{"compound": "Lu4ScIn5", "space_group": "P4/mmm", "method": "DFT (r2SCAN)", "density of states within about 0.2 eV of the Fermi energy [states/eV per atom]": 0.711}
{"compound": "C2H12N12O4", "space_group": "C2/c", "system": "at 4 GPa", "method": "DD-r2SCANH", "calculated E_g (direct) [eV]": 4.560}